rev-vdW-DF2 gives Al(CH3)3 adsorbed on the Rh(111) surface precovered with 7.0 × 10^14 CH3/cm² (cell cross-section 1.01 nm^2) (remark: this method missed its lab check on clean surfaces; it binds differently on the clean surface) a ΔΔE_ads vs. clean surface (positive = weaker binding) of 1.75 eV. RPBE//rev-vdW-DF2 predicts that CH3CH2OH/Ru(0001) with 1.9 EtCp nm⁻² preadsorbed (cell cross-section 1.59 nm^2) (remark: the same calculation in rev-vdW-DF2 missed its lab check on clean surfaces; the clean surface's cell may differ in width; it binds differently on the clean surface) has a ΔΔE_ads vs. clean surface (positive = weaker binding) of 0.62 eV. optB88-vdW//rev-vdW-DF2 gives Mo(N(CH3)2)4 adsorbed on Mo(110) precovered with 3.4 C2H5 per nm² (cell cross-section 1.75 nm^2) (remark: the same calculation in rev-vdW-DF2 missed its lab check on clean surfaces; an adsorbed state may be short-lived) a ΔΔE_ads vs. clean surface (positive = weaker binding) of 1.35 eV. RPBE//rev-vdW-DF2 gives Ni(acac) adsorbed on Al/Ni-terminated NiAl(110) precovered with 12.8 Al per nm² (0.94 nm² cell, acac: acetylacetonate) (remark: the same calculation in rev-vdW-DF2 missed its lab check on clean surfaces; an adsorbed state may be short-lived; it binds differently on the clean surface) a ΔΔE_ads vs. clean surface (positive = weaker binding) of -1.26 eV.